DFT results

formula; symmetry; case; functional; result
quartz-type GeO₂; -; aluminum–phosphorus defect pair (Al_Ge–P_Ge), charge 0, C1 symmetry; RPBE at r2SCAN's lattice; "average distance between the defect P atom and 4 neighboring O atoms 1.560 Å; average distance between the defect Al atom and 3 neighboring O atoms 1.748 Å"
HfSiO4; I41/amd; P on Si's site next to Ti on Hf's site, charge -1, Cs symmetry; r2SCAN; "average distance between the defect P atom and 4 neighboring O atoms 1.537 Å; total spin magnetic moment 2 μ_B"